DFT results

r2SCAN+rVV10 run on H–Si(100)(2×1) with one Si–H bond per dimer atom, Si atom (in SiH3; bonded to 3 H, and to Si of the surface) of the adsorbed product of the step Si-H* + SiH3(NiPr2) → Si-SiH3* + HNiPr2, coverage 0.85 × 10¹⁴ cm⁻² (remark: the product may have lower forms) finished: bond length Si-H = 1.49 Å, bond length Si-Si (to the surface) = 2.34 Å, height above the adsorbate-free surface's top heavy atom = 2.2 Å
r2SCAN+rVV10 run on clean NiSi(010) (Pnma setting, b the shortest axis), surface Si atom (bonded to H, 4 Ni and Si; 0.1 Å above the adsorbate-free surface's top heavy atom; one of 2 alike) beside reacted AsH3 (split into AsH (on Ni and Si) and 2 × H (on Si)), coverage 0.89 × 10¹⁴ cm⁻² (remark: the thin slab distorts; the surface is metastable, as it has a lower form; other products may be lower) finished: bond length Si-H = 1.50 Å, shortest bond length Si-Ni = 2.27 Å, longest bond length Si-Ni = 2.44 Å, bond length Si-Si = 2.47 Å
r2SCAN+rVV10 run on pristine TiN (100) facet, Si atom (bonded to H and 3 C) of intact adsorbed SiHMe3, coverage 0.86 × 10¹⁴ cm⁻² finished: bond length Si-H = 1.50 Å, bond length Si-C = 1.87 Å, height above the adsorbate-free surface's top heavy atom = 3.1 Å
r2SCAN+rVV10 run on amorphous SiO2 with 4.1 OH per nm², Si atom (in C2H7NSi; bonded to H and N, and to 2 O of the surface) of the adsorbed product of the step O-H* + O-SiH(NMe2)2* → (O)2SiH(NMe2)* + HNMe2 (earlier: SiH(NMe2)3 binds at O-H and loses NMe2 as HNMe2), coverage 0.69 per nm² (remark: one small patch, and a learned potential made the glass; the surface is metastable, as it has a lower form; the product may have lower forms) finished: bond length Si-H = 1.47 Å, bond length Si-N = 1.68 Å, shortest bond length Si-O (to the surface) = 1.63 Å, longest bond length Si-O (to the surface) = 1.66 Å, height above the adsorbate-free surface's top heavy atom = 0.2 Å
r2SCAN+rVV10 run on hydroxylated monoclinic HfO2(-111), with 2.3 terminal OH and 2.3 bridging OH per nm², Si atom (bonded to 3 H and Si) of intact adsorbed Si2H6, coverage 0.76 per nm² finished: bond length Si-H = 1.49 Å, bond length Si-Si = 2.34 Å, height above the adsorbate-free surface's top heavy atom = 1.7 Å
r2SCAN+rVV10 run on bare CoSi2(111), ending in a Si-Co-Si trilayer, surface Si atom (bonded to H, 3 Co and 2 Si, and to Ge of the adsorbate; 0.1 Å below the adsorbate-free surface's top heavy atom) beside reacted GeH4 (split into GeH2 (on Co and Si) and 2 × H (on Si)), coverage 0.91 per nm² (remark: other products may be lower) finished: bond length Si-H = 1.61 Å, shortest bond length Si-Co = 2.25 Å, longest bond length Si-Co = 2.30 Å, shortest bond length Si-Si = 2.54 Å, longest bond length Si-Si = 2.56 Å, bond length Si-Ge (to the adsorbate) = 2.53 Å
r2SCAN+rVV10 run on dimerized (100) surface of Si0.5Ge0.5 with (2×1) periodicity and one hydrogen atom adsorbed on each dimer atom, surface Si atom (bonded to H, Si and 2 Ge; 0.1 Å below the surface's top heavy atom; one of 2 alike) (remark: one random arrangement of the alloy) finished: bond length Si-H = 1.49 Å, bond length Si-Si = 2.35 Å, shortest bond length Si-Ge = 2.39 Å, longest bond length Si-Ge = 2.44 Å